{"formula": "A15 Nb3Rh", "case": "substitutional gold impurity at the rhodium site (AuRh), x_Au = 25%", "xc": "HISS", "density of states within about 0.4 eV of the Fermi energy [states/eV per atom]": 0.702}
{"formula": "Ge3 Ta2 Ti3", "sg": "P6_3/mcm", "xc": "HSE06", "density of states within about 0.4 eV of the Fermi energy [states/eV per atom]": 0.517}
{"formula": "Ca1 Ga4 Ru4 Sr7", "sg": "R3m", "xc": "PBEsol", "density of states within about 0.4 eV of the Fermi energy [states/eV per atom]": 0.690, "alloy formation enthalpy from the R3m parent compounds Sr2RuGa and Ca2RuGa [meV atom⁻¹]": 0.689}
{"formula": "Hf1 Se6 Ti2", "sg": "P-31m", "xc": "rVV10", "K0 [GPa]": 37}